Calculated properties

Cl|Si1Ge2Si1|NC at +0.5% strain with 10.5×10¹² holes per cm² was studied in VASP (PBE, rigid bands), where its Stark shift of the gap equals -22 meV, its gate voltage equals -1.47 V and its capacitance-equivalent thickness equals 1.66 nm. CH₃–Ge₂Si₄–H strained 1.5% in tension with an areal hole density of 8×10¹² cm⁻² was studied in VASP (PBE, rigid bands), where its Stark shift of the gap equals 183 meV and its capacitance-equivalent thickness equals 1.86 nm. CH3|Ge1Si1|H at +0.4% strain with 16.5×10¹² holes per cm² was studied in VASP (PBE, rigid bands), where its Stark shift of the gap equals 37 meV. CH3|Si4|CH3 with 5.5×10¹² electrons per cm² was studied in our DFT code (LDA, charged gate), where its Stark shift of the gap equals -33 meV, its gate voltage equals 1.75 V and its capacitance-equivalent thickness equals 1.77 nm. Br|Ge1Si1|H at −1% strain with 23.5×10¹² electrons per cm² was studied in DFT-r2SCAN, where its Stark shift of the gap equals 78 meV, its gate voltage equals 1.64 V and its capacitance-equivalent thickness equals 1.43 nm. Within VASP (PBE, rigid bands), the F/Si₂/H stack (0.5% tensile strain, 1.7E13 electrons/cm²) is found to have a Stark shift of the gap of 20 meV. Within VASP (PBE, rigid bands), the H/Ge₁Si₂/H slab (ε = +1%, ps = 1.65×10¹³ cm⁻²) is found to have a Stark shift of the gap of 88 meV. Within our DFT code (LDA, rigid bands), Br|Si1Ge3Si1|H at +2.1% strain with 4×10¹² holes per cm² is found to have a Stark shift of the gap of -8 meV, a gate voltage of -1.06 V and a capacitance-equivalent thickness of 1.70 nm.